First-principles data

Formula & Symmetry & lab value & Theory & Remark & Result \\
\hline
PrPdIn & P-62m & - & r²SCAN & - & orbital-resolved DOS at E_F for Pr 5d (eV⁻¹ per Pr atom) 1.19; orbital-resolved DOS at E_F for Pd 4d (eV⁻¹ per Pd atom) 0.25; orbital-resolved DOS at E_F for In 5s (eV⁻¹ per In atom) 0.049; orbital-resolved DOS at E_F for In 5p (eV⁻¹ per In atom) 1.01 \\
trigonal sodium thallium tungsten fluoride (NaTlWF6) & P-31c, No. 163 & - & r2SCAN+U & - & n(Tl 6s) per atom summed over filled states 1.9; centre of gravity of the occupied Tl 6s states with respect to the top of the valence band -3.40 eV; n(Tl 6p) per atom summed over filled states 0.3; centre of gravity of the occupied Tl 6p states with respect to the top of the valence band -5.39 eV; n(W 5d) per atom summed over filled states 3.3; centre of gravity of the occupied W 5d states with respect to the top of the valence band -4.12 eV \\
Li2Yb5O4(BO3)3 & P21/m & - & r²SCAN & - & saturation magnetic polarisation J_s 0.087 T \\
orthorhombic lead nickel palladium oxide (PbNiPdO4) & Imma, No. 74 & - & HSE06 & - & largest absolute integrated magnetization in any Ni atomic sphere 1.72 Bohr magnetons \\
CaAl2Sb2O7 & R32 & - & r²SCAN & - & V_zz at the Ca nucleus -1.60 ×10²¹ V/m²; electric field gradient asymmetry η at the calcium nucleus 0.00; Ca quadrupolar coupling magnitude 1.58 MHz; max. NQR freq. (Ca) 0.338 MHz; V_zz at the Al nucleus -0.25 ×10²¹ V/m²; electric field gradient asymmetry η at the aluminum nucleus 0.00 \\
orthorhombic Hf3O3N2 & Cmc21, No. 36 & - & r²SCAN & - & average net Bader charge per Hf atom 2.58 e; average net Bader charge per O atom -1.40 e; average net Bader charge per N atom -1.77 e \\
orthorhombic C5H9FN2O3 & P212121, No. 19 & - & r2SCAN+rVV10 shifted to the HSE06 gap & - & photon energy hν at the 1 per micron onset of direct absorption 6.53 eV; calculated E_onset − E_g 0.22 eV; photon energy hν at the 10 per micron onset of direct absorption 7.08 eV; optical absorption coefficient for vertical transitions at a wavelength of 589 nm 0.00 per μm; maximum theoretical PV efficiency for a 0.5-micrometer-thick absorber (direct absorption only) 0.0 % \\
rhombohedral actinium bismuth chromium oxide (AcBiCr2O6) & R3, No. 146 & - & r2SCAN+U & - & volume 12.2 Å³/atom \\
Sc5GeS4 & I4/m & - & r²SCAN & - & V_zz at the Ge nucleus 1.48 ×10²¹ V/m²; electric field gradient asymmetry η at the germanium nucleus 0.00; Ge quadrupolar coupling magnitude 7.03 MHz; max. NQR freq. (Ge) 1.17 MHz; V_zz at the S nucleus 0.42 ×10²¹ V/m²; electric field gradient asymmetry η at the sulfur nucleus 0.83 \\
tetragonal cerium uranium sulfide (Ce4US10) & I4/m, No. 87 & - & HSE06 & - & calculated minimum direct band gap 1.53 eV \\
Mg5Pd6In & Immm & - & r²SCAN & - & ρλ along the worst axis 11.9 ×10⁻¹⁶ Ω m² \\
BiInV2O8 & P-3m1 & - & r2SCAN shifted to the HSE06 gap+SOC & - & photon energy hν at the 1 per micron onset of direct absorption 3.78 eV; calculated E_onset − E_g 0.22 eV; photon energy hν at the 10 per micron onset of direct absorption 4.01 eV; optical absorption coefficient for vertical transitions at a wavelength of 589 nm 0.00 per μm; maximum theoretical PV efficiency for a 0.5-micrometer-thick absorber (direct absorption only) 0.3 % \\
monoclinic praseodymium copper bromide (Pr4CuBr5) & C2/m, No. 12 & - & r2SCAN+rVV10 & - & orbital-resolved DOS at E_F for Pr 5d (eV⁻¹ per Pr atom) 0.87; orbital-resolved DOS at E_F for Cu 3d (eV⁻¹ per Cu atom) 0.14; orbital-resolved DOS at E_F for Br 4p (eV⁻¹ per Br atom) 0.034 \\
orthorhombic titanium iridium nitride (Ti4IrN2) & Cmcm, No. 63 & - & r²SCAN & - & interband part of Im ε(ω) at a photon energy of 0.5 eV 57; interband part of Im ε(ω) at a photon energy of 0.75 eV 46; interband part of Im ε(ω) at a photon energy of 1 eV 26; interband part of Im ε(ω) at a photon energy of 1.25 eV 28; interband part of Im ε(ω) at a photon energy of 1.5 eV 27; interband part of Im ε(ω) at a photon energy of 2 eV 26 \\
cubic HfNiPtGa intermetallic & F-43m, No. 216 & - & r²SCAN & - & n(Hf 5d) per atom summed over filled states 3.1; occupied Hf 5d band center relative to the Fermi level -3.53 eV; n(Ni 3d) per atom summed over filled states 8.9; occupied Ni 3d band center relative to the Fermi level -1.87 eV; n(Pt 5d) per atom summed over filled states 8.8; occupied Pt 5d band center relative to the Fermi level -4.46 eV \\
rhombohedral barium palladium tin phosphide (Ba2Pd6SnP) & R-3m, No. 166 & - & r²SCAN & - & interband part of Im ε(ω) at a photon energy of 3 eV 9.4; interband part of Im ε(ω) at a photon energy of 5 eV 4.6 \\
orthorhombic barium yttrium nickel selenide (BaYNiSe3) & Cmcm, No. 63 & - & HSE06 & - & calculated E_gap 1.04 eV \\
monoclinic TlScGeSe3 & P21/m, No. 11 & - & r2SCAN+rVV10 & - & mean Tl Bader volume 30.2 Å^3; mean Sc Bader volume 10.7 Å^3; mean Ge Bader volume 18.4 Å^3; mean Se Bader volume 32.6 Å^3 \\
La2IrSn3 & Cm & - & r²SCAN & - & volume 26.5 Å³/atom \\
tetragonal lanthanum magnesium silicide (La2MgSi2) & P4/mbm, No. 127 & - & r²SCAN & - & perceptual lightness L* 77; CIELAB a* (+ red, − green) 0.00; CIELAB b* (+ yellow, − blue) 1; chroma in the CIE L*a*b* colour space 1 \\
tetragonal nickel rhodium platinum silicide (Ni2RhPtSi2) & P4mm, No. 99 & - & r²SCAN & - & volume 12.3 Å³/atom \\
KUTiTe5 & Pmma & - & r2SCAN+rVV10 & - & occupied Ti 3d band center relative to the Fermi level -2.26 eV; n(Te 5s) per atom summed over filled states 1.8; occupied Te 5s band center relative to the Fermi level -11.04 eV; n(Te 5p) per atom summed over filled states 4.4; occupied Te 5p band center relative to the Fermi level -2.61 eV \\
tetragonal Mn2NiPd9 intermetallic & P4/mmm, No. 123 & - & r²SCAN & - & Mn magnetic moment 4.18 Bohr magnetons; Ni magnetic moment 1.07 Bohr magnetons \\
monoclinic barium copper molybdenum fluoride (Ba2CuMo2F14) & C2/c, No. 15 & - & r2SCAN+U & - & splitting between the top valence band and the next same-spin band 0.00 eV; E_VBM − E_VBM(opposite spin) 0.61 eV \\
cubic zirconium indium hydride (Zr6In2H) & Fm-3m, No. 225 & - & r²SCAN & - & wavelength of the reflectance dip 450 nm; R_min at the reflectivity dip 47 % \\
trigonal calcium aluminum germanide (CaAlGe2) & P-3m1, No. 164 & - & r²SCAN & - & calculated E_gap 0.00 eV \\
Sr3Fe3TaSi2O14 & P321 & - & r2SCAN+U & - & absolute difference between majority- and minority-spin VBM energies 0.27 eV; opposite-spin conduction band edge above the CBM 0.11 eV \\
Tl2Zn(H2P2O7)2·2H2O & P-1 & - & HSE06 & - & calculated minimum direct band gap 6.43 eV; bandgap calculated with spin–orbit coupling (SOC) 6.07 eV; calculated lowest direct bandgap including spin-orbit interaction 6.12 eV \\
tetragonal Ni2RhZn4 intermetallic & I4/mmm, No. 139 & - & r²SCAN & - & bulk modulus 147 GPa \\
triclinic C14H15N3O4 & P-1, No. 2 & - & r2SCAN+rVV10 & - & formation energy relative to the convex hull 230 meV per atom; atomisation energy per atom 4.92 eV per atom; volumetric mass density 1.51 g/cm3 \\
orthorhombic lithium neodymium germanide (Li2Nd2Ge3) & Cmcm, No. 63 & - & r²SCAN & metallic, and in good metals electrons carry most of the heat & ratio of bulk to shear moduli (K/G) 1.30; longitudinal wave speed c_L 4.74 km/s; transverse sound velocity 2.92 km/s; average acoustic velocity 3.22 km/s; Debye temperature 350 K; minimum lattice thermal conductivity 0.78 W/mK \\
LiI & P63/mmc & LiI (Fm-3m): refractive index 1.955 (at 589 nm, 298 K); LiI (phase not stated): electronic permittivity 3.8 (4 K) & r2SCAN shifted to the HSE06 gap+SOC & - & long-wavelength refractive index 2.03; optical permittivity ε_opt 4.13; refractive index at 589 nm 2.09; long-wavelength birefringence 0.002; optical anisotropy Δn (589 nm) 0.003; Abbe number 24 \\